MgSc2Pd3 [P4/mmm], uniaxial strain ∥ [110]: +3.6% | PBEsol+DMFT | largest screened d-shell local moment in the paramagnetic phase 0.013 μB | max. instantaneous d moment 0.733 μB | mass enhancement m*/m 1.005
SrCaTiPtO6 [I-4] | r²SCAN0 | atomic volume 12 Å^3/atom
MgYSc2O [P4/mmm] | vdW-DF-cx | atomic volume 19 Å^3/atom
In4Co4BiSb3 [P-43m] | r2SCAN (remark: without LO-TO splitting) | ω_max(Γ) 194 cm⁻¹
MgHgS2 [C2/m] | PBEsol | softest optical mode frequency at q = 0 (negative if unstable) 26.53 cm⁻¹ | average high-frequency dielectric constant 6.768 | average κL at 300 K 3.360 W/(m·K) | isotropic average of the lattice thermal conductivity tensor at 300 K in the absence of isotopic disorder 3.383 W/(m·K) | directionally averaged long-wavelength refractive index 2.602
Ba3FeBi2O9 [P-3m1], 6 GPa | r2SCAN | atomic volume 14 Å^3/atom
lithium hexafluorotitanate (Li2TiF6) [P-31m] | PET-MAD-S 1.6+D3(BJ) (machine-learned potential) | C44 53.69 GPa | Poisson's ratio νH in the Hill approximation 0.223 | longitudinal wave speed cL in a polycrystal 6.260 km/s | isotropic aggregate VS 3.737 km/s | Debye temperature from elastic wave velocities 574.2 K
KNaCa2Br6 [R3] | PBEsol | softest optical mode frequency at q = 0 (negative if unstable) 42.41 cm⁻¹ | average high-frequency dielectric constant 3.022 | directionally averaged long-wavelength refractive index 1.738 | birefringence (ne − no) 0.003
CdZn4SeTe4 [R3m], under biaxial strain of +1.2% in the (10-10) plane | PBEsol (remark: without LO-TO splitting) | ω_max(Γ) 214 cm⁻¹
NaInGeF6 [P312] | PET-MAD-S 1.6 (machine-learned potential) (remark: without LO-TO splitting) | ω_max(Γ) 579 cm⁻¹
Zn3CdS4 [P63mc] | BLYP (remark: doubtful: it includes the strain energy of another functional's geometry) | mixing enthalpy with respect to P63mc CdS and P63mc ZnS 11.54 meV atom⁻¹
BaMg2O3 [Immm] | r2SCAN | maximum first-shell bond length around magnesium 2.104 Å
YMn2Si2 [Fmmm] | r²SCAN+SOC | magnetic moment 0.9 μB/atom
BeZn3S4 [P-4m2] | r²SCAN+D3(BJ) | effective mass of electrons 0.26 m0
CdI2-type zirconium ditelluride, uniaxial strain ∥ [11-20]: +2% | BEEF-vdW | density of states N(E) averaged over approximately EF ± 0.2 eV 0.283 states/eV per atom | average Fermi velocity 3.931 10⁵ m/s | strain energy Es 2.069 meV atom⁻¹ | σ (uniaxial, tension positive) 1.114 GPa
TiV2C2 [Immm] | PBEsol | longitudinal wave speed cL in a polycrystal 8.841 km/s | isotropic aggregate VS 5.294 km/s | Debye temperature from elastic wave velocities 788.3 K
KLaTe2 [R-3m] | PBEsol | C44 17.38 GPa | Poisson's ratio νH in the Hill approximation 0.259 | longitudinal wave speed cL in a polycrystal 3.149 km/s | isotropic aggregate VS 1.796 km/s | Debye temperature from elastic wave velocities 177.3 K
CaLaIn4 [Imm2] | vdW-DF2 | ΔHf -0.4 eV atom⁻¹
Ag2B2TeS2Se [C2], under biaxial strain of +1.2% in the (001) plane | PBEsol (remark: without LO-TO splitting) | ω_max(Γ) 654 cm⁻¹
Ti3Co2Ag [P4/mmm] | r2SCAN | calculated band gap 0.0 eV
BaSnS2 [Pm] | r2SCAN | hole eff. mass (directional harmonic avg.) 0.382 m0
stannite Cu2ZnGeS4 [I-42m] | HISS | calculated band gap 2.4 eV [expt.: band gap 2.25 eV (stannite, 300 K, direct)]
VNb2 [I4/mmm] | PET-OMAD-S (machine-learned potential) | incompressibility 150 GPa
AlInGaBAs4 [Pm] | HSE06 | density 5.026 g cm⁻³ | mean NN distance 2.301 Å | lattice parameter a 5.657 Å | cell parameter along the b axis 3.892 Å | unit cell dimension c 7.833 Å | lattice parameter β (conventional cell) 90.05 degrees